| Formula | Space group | Case | Functional | Remark | Highest zone-center phonon [cm⁻¹] |
|---|---|---|---|---|---|
| N2NbZr | P4/mmm | under +1.12% shear between [110] and [001] | HSE06 | without LO-TO splitting | 537 |
| CrTi2 | Cmcm | at 2 gigapascals | HSE06 | without LO-TO splitting | 328 |
| Ge3Y | Cmcm | -1% [010] uniaxial strain | PBEsol | without LO-TO splitting | 257 |
| Cd3GaIn2Sr2Zn2 | C2 | - | PET-OMat-S (machine-learned potential) | without LO-TO splitting | 173 |
| ordered PbS0.6Se0.4 | R-3m | -3% [0001] uniaxial strain | SevenNet-l3i5 (machine-learned potential) | without LO-TO splitting | 223 |
| GaPdSc | P-6m2 | - | PBEsol | without LO-TO splitting | 233 |
| Cu2GeP4Sn | I-4 | - | PET-OMAD-S (machine-learned potential) | without LO-TO splitting | 349 |
| CuMoNb | P4/nmm | - | r²SCAN | without LO-TO splitting | 254 |
| Ca2Cu3Sb | R-3m | - | MACE-MPA-0 (machine-learned potential) | doubtful: it relaxed to a cell whose proportions differ from the given one's by over 8%; without LO-TO splitting | 180 |
| AgBHg2Te4 | I-4 | - | PET-OMat-S (machine-learned potential) | without LO-TO splitting | 471 |
| CuPd2Sc | P4/mmm | - | PET-OMat-S (machine-learned potential) | without LO-TO splitting | 220 |
| O3W | P-421m | - | PET-OMat-S (machine-learned potential) | doubtful; without LO-TO splitting | 984 |
| GaH5Sr | P21 | in the unit cell of BaGaH5 | PBEsol | without LO-TO splitting | 1853 |
| Mg4RbSb3 | P4/mmm | - | PET-MAD-S 1.6+D3(BJ) (machine-learned potential) | without LO-TO splitting | 277 |
| Cu2InTa | Fm-3m | - | PBEsol | without LO-TO splitting | 182 |
| massicot (OPb) | - | (100) in-plane biaxial strain of +1% | optB86b-vdW | without LO-TO splitting | 411 |